| crystal | case | functional | maximum restoring force on NH [eV/Å] | NH height relative to its initial position at maximum force [Å] | emission angle θ with respect to the surface normal as the NH comes clear [degrees] | lateral kinetic energy of NH as it clears the surface [eV] | rotational and vibrational kinetic energy of NH on leaving the surface [eV] | E_k(slab) when the NH gets clear of the surface [eV] |
|---|---|---|---|---|---|---|---|---|
| AlN(10-10), with one OH on each top Al and one H on each top N | recoil ejection of NH from the surface, kick along the outward normal to the group NH as a whole, which has 3 N-Al bonds to the surface and whose N lies 2.25 Å below the highest atom, 0.93 nm² cell at 0 K, one trajectory after a recoil of 10.84 eV | r2SCAN molecular dynamics | 8.00 | 0.98 | 13 | 0.02 | 0.01 | 1.53 |